Compound	Case	Method	Remark	Result
α-cristobalite SiO2(101) surface with 4.9 single silanol groups per nm²	N atom (in C6H20HfLaN3O2; bonded to 2 C and Hf; one of 2 alike) of the adsorbed product of the step La-O-H* + Hf(NMe2)4 → La-O-Hf(NMe2)3* + HNMe2 (earlier: LaCp3 binds at O-H and loses Cp as CpH, then H2O replaces the grafted group's Cp with OH, releasing CpH (twice)), coverage 0.61 per nm²	r²SCAN+rVV10	the product may have lower forms	bond length N-C 1.45 Å; bond length N-Hf 2.04 Å; height above the adsorbate-free surface's top heavy atom 2.4 Å
clean Ru(0001) surface	N atom (bonded to 3 C, and to Ru of the surface; one of 2 alike) of intact adsorbed 1,3-dimethylimidazol-2-ylidene, coverage 0.99 per nm²	r²SCAN+rVV10	-	bond length N-C 1.46 Å; bond length N-Ru (to the surface) 2.07 Å; height above the adsorbate-free surface's top heavy atom 2.0 Å
4H-SiC	N-P pair (N_i–P_C), 4H polytype, charge 0, C1 symmetry	HSE06 at r²SCAN's lattice	-	bond length N-C (at the defect) 1.421 Å
gaseous (tert-butylimido)tris(diethylamido)tantalum (Ta(NtBu)(NEt2)3)	N atom (bonded to 2 C and Ta; one of 3 alike), isolated molecule	r²SCAN+rVV10	-	bond length N-C 1.46 Å; bond length N-Ta 2.00 Å
bare α-Al2O3 (0001) substrate	N atom (in C4H12NSi; bonded to 2 C and Si, and to Al of the surface) of the adsorbed product of the step SiMe2(NMe2)2 → SiMe2(NMe2)* + NMe2*, coverage 0.73 per nm²	r²SCAN+rVV10	the product may have lower forms	bond length N-C 1.49 Å; bond length N-Si 1.87 Å; bond length N-Al (to the surface) 1.97 Å; height above the adsorbate-free surface's top heavy atom 2.1 Å
amorphous HfO2 with 6.7 OH groups/nm²	N atom (bonded to C and N, and to Hf of the surface) of intact adsorbed 1,2,4-triazole, coverage 0.84 per nm²	r²SCAN+rVV10	one small patch, and a learned potential made the glass	bond length N-C 1.33 Å; bond length N-N 1.35 Å; bond length N-Hf (to the surface) 2.46 Å; height above the adsorbate-free surface's top heavy atom -1.5 Å
unpassivated silicon (100) in the p(2×2) tilted-dimer structure	N atom (bonded to 2 C and Zr, and to Si of the surface; one of 2 alike) of intact adsorbed Zr(NMe2)4, coverage 0.85 per nm²	r²SCAN+rVV10	-	bond length N-C 1.48 Å; bond length N-Zr 2.38 Å; bond length N-Si (to the surface) 1.84 Å; height above the adsorbate-free surface's top heavy atom 1.4 Å
β-Si3N4(0001) with 6.0 NH2 and 6.0 NH per nm²	N atom (in C4H13N2Si; bonded to 2 C and Si; one of 2 alike) of the adsorbed product of the step N-H* + SiH(NMe2)3 → N-SiH(NMe2)2* + HNMe2, coverage 0.67 per nm²	r²SCAN+rVV10	the product may have lower forms	bond length N-C 1.45 Å; bond length N-Si 1.72 Å; height above the adsorbate-free surface's top heavy atom 2.6 Å
bare Mo(110)	N atom (bonded to 2 C and Sn, and to Mo of the surface; one of 2 alike) of intact adsorbed Sn(NMe2)4, coverage 0.89 per nm²	r²SCAN+rVV10	at best metastable, as a reacted form is lower	bond length N-C 1.45 Å; bond length N-Sn 2.30 Å; bond length N-Mo (to the surface) 2.22 Å; height above the adsorbate-free surface's top heavy atom 2.3 Å
clean AlN(10-10)	N atom (in C4H13N2Si; bonded to 2 C and Si) of reacted SiH(NMe2)3 (split into C4H13N2Si (on Al and N) and C2H6N (on Al)), coverage 1.08 per nm²	r²SCAN+rVV10	other products may be lower	bond length N-C 1.45 Å; bond length N-Si 1.72 Å; height above the adsorbate-free surface's top heavy atom 3.0 Å
gaseous tris(dimethylamido)antimony (Sb(NMe2)3)	N atom (bonded to 2 C and Sb; one of 3 alike), isolated molecule	r²SCAN+rVV10	-	bond length N-C 1.45 Å; bond length N-Sb 2.03 Å
clean W(110) surface	N atom (in C6H15NSi; bonded to 2 C and Si, and to W of the surface) of reacted SiH3(NiPr2) (split into C6H16NSi (on W) and H (on W)), coverage 0.88 per nm²	r²SCAN+rVV10	other products may be lower	bond length N-C 1.51 Å; bond length N-Si 1.85 Å; bond length N-W (to the surface) 2.32 Å; height above the adsorbate-free surface's top heavy atom 2.4 Å
bare, unpassivated NiSi(010) (space group No. 62, Pnma setting, b shortest)	N atom (bonded to 2 C and Si, and to Si of the surface) of intact adsorbed SiH2(NMe2)2, coverage 0.89 per nm²	r²SCAN+rVV10	the thin slab distorts; the surface is metastable, as it has a lower form	bond length N-C 1.48 Å; bond length N-Si 1.90 Å; bond length N-Si (to the surface) 1.94 Å; height above the adsorbate-free surface's top heavy atom 2.0 Å
amorphous InGaZnO4 with 6.9 OH per nm²	N atom (bonded to 2 C and Hf, and to Ga of the surface) of intact adsorbed Hf(NMe2)4, coverage 0.86 per nm²	r²SCAN+rVV10	one small patch, and a learned potential made the glass; the surface is metastable, as it has a lower form	bond length N-C 1.47 Å; bond length N-Hf 2.26 Å; bond length N-Ga (to the surface) 1.99 Å; height above the adsorbate-free surface's top heavy atom 1.1 Å
bare TiN(100)	N atom (in C2H6N; bonded to 2 C, and to Ti of the surface) of the adsorbed product of the step Hf(NMe2)4 → Hf(NMe2)3* + NMe2*, coverage 0.86 per nm²	r²SCAN+rVV10	the program warned about the relaxation's electronic state; the product may have lower forms	bond length N-C 1.44 Å; bond length N-Ti (to the surface) 1.99 Å; height above the adsorbate-free surface's top heavy atom 2.1 Å
clean MgO(100)	N atom (in C2H6N; bonded to 2 C, and to Mg of the surface) of the adsorbed product of the step SiMe3(NMe2) → SiMe3* + NMe2*, coverage 0.71 per nm²	r²SCAN+rVV10	the product may have lower forms	bond length N-C 1.44 Å; bond length N-Mg (to the surface) 2.08 Å; height above the adsorbate-free surface's top heavy atom 2.3 Å
bare Co(0001)	N atom (bonded to 2 C and Si, and to Co of the surface) of intact adsorbed SiMe3(NMe2), coverage 1.19 per nm²	r²SCAN+rVV10	-	bond length N-C 1.48 Å; bond length N-Si 1.81 Å; bond length N-Co (to the surface) 2.24 Å; height above the adsorbate-free surface's top heavy atom 2.6 Å
unpassivated germanium (100) in the p(2×2) tilted-dimer structure	N atom (in C2H6N; bonded to 2 C, and to Ge of the surface) of the adsorbed product of the step SiMe3(NMe2) → SiMe3* + NMe2*, coverage 0.78 per nm²	r²SCAN+rVV10	the product may have lower forms	bond length N-C 1.45 Å; bond length N-Ge (to the surface) 1.87 Å; height above the adsorbate-free surface's top heavy atom 1.3 Å
bare wurtzite ZnO(10-10)	N atom (in C2H6N; bonded to 2 C, and to 2 Zn of the surface) of the adsorbed product of the step SiMe3(NMe2) → SiMe3* + NMe2*, coverage 0.75 per nm²	r²SCAN+rVV10	the product may have lower forms	bond length N-C 1.47 Å; shortest bond length N-Zn (to the surface) 2.05 Å; longest bond length N-Zn (to the surface) 2.07 Å; height above the adsorbate-free surface's top heavy atom 1.6 Å
clean InP(110)	N atom (in C6H18HfN3; bonded to 2 C and Hf; one of 2 alike) of the adsorbed product of the step Hf(NMe2)4 → Hf(NMe2)3* + NMe2*, coverage 0.68 per nm²	r²SCAN+rVV10	the product may have lower forms	bond length N-C 1.45 Å; bond length N-Hf 1.99 Å; height above the adsorbate-free surface's top heavy atom 2.7 Å
hydroxylated monoclinic ZrO2(-111), with 4.5 bridging OH per nm²	N atom (in C9H24HfN3; bonded to 2 C and Hf, and to Zr of the surface; one of 2 alike) of the adsorbed product of the step O-H* + Hf(NEtMe)4 → O-Hf(NEtMe)3* + HNEtMe, coverage 0.75 per nm²	r²SCAN+rVV10	the product may have lower forms	bond length N-C 1.47 Å; bond length N-Hf 2.16 Å; bond length N-Zr (to the surface) 2.52 Å; height above the adsorbate-free surface's top heavy atom 1.0 Å
clean Rh(111) surface	N atom (in C6H18N3Si; bonded to 2 C and Si) of reacted SiH(NMe2)3 (split into C6H18N3Si (on Rh) and H (on Rh)), coverage 1.01 per nm²	r²SCAN+rVV10	other products may be lower	bond length N-C 1.45 Å; bond length N-Si 1.73 Å; height above the adsorbate-free surface's top heavy atom 3.5 Å
gaseous (di-sec-butylamino)silane (SiH3(NsBu2))	N atom (bonded to 2 C and Si), isolated molecule	r²SCAN+rVV10	-	bond length N-C 1.47 Å; bond length N-Si 1.72 Å
bare NiAl(110)	N atom (bonded to 2 C and Si, and to Al of the surface) of intact adsorbed SiH3(NMe2), coverage 1.08 per nm²	r²SCAN+rVV10	-	bond length N-C 1.48 Å; bond length N-Si 1.83 Å; bond length N-Al (to the surface) 2.13 Å; height above the adsorbate-free surface's top heavy atom 2.3 Å